Simulation summary

B2GP-PLYP-D3(BJ)//ωB97X-D3(BJ) gives the gas-phase dissociative electron attachment e⁻ + SnCl3(OiPr) → SnCl3 + OiPr⁻ (remark: not checked against measurements) a 0 K thermochemical limit for the reaction of 1.45 eV.
DFT (r2SCAN) gives hydrogen interstitial in a-In<sub>2</sub>O<sub>3</sub> (site-averaged) (remark: a learned potential made the glass; not checked against measurements; leaves out levels buried in the valence band, so may be too shallow; some of its traps are shallow in r2SCAN, and may ionise in a larger cell) a filled Kohn-Sham defect level relative to the conduction band minimum (charge -1, as a hydroxyl beside two trapped electrons) of -0.05 eV.
PBEsol at r²SCAN's lattice gives Sc on Al's site next to interstitial H in wurtzite AlN (space group P63mc) (charge +1, Cs symmetry) a H–N bond length at the defect of 1.048 Å and a H···N distance from the defect H atom to the nearest acceptor it points toward of 2.119 Å.
ωB97X-D3(BJ) predicts that gaseous SnOCl2 (name: dichlorooxotin) has an interatomic distance d(Sn-O) of 1.807 Å, a Sn(center)–Cl(ligand) distance of 2.281 Å, a θ(Cl–Sn–Cl) of 103 deg and a Cl–Sn–O angle of 128 deg.